Within r2SCAN, Al3CuNi2Sc3 [P-62m] is found to have an interband ε2 (0.5 eV) of 23, an interband ε2 (0.75 eV) of 19, an interband ε2 (1 eV) of 41, an interband ε2 (1.25 eV) of 37, an interband ε2 (1.5 eV) of 26 and an interband ε2 (2 eV) of 25.
Within r2SCAN, Pd3CuZn [Cmcm] is found to have a mean Bader charge (Pd) of -0.26 e, a mean Bader charge (Cu) of 0.24 e and a mean Bader charge (Zn) of 0.53 e.
OsFe2Cl8 [P1] was studied in r2SCAN+U+rVV10, where its nearest neighbours (Os–Cl) equals 2.30 Å and its nearest neighbours (Fe–Cl) equals 2.33 Å.
NaTlPbCl6 [P-31c] was studied in r2SCAN+SOC, where its r2SCAN gap with the coupling equals 2.40 eV.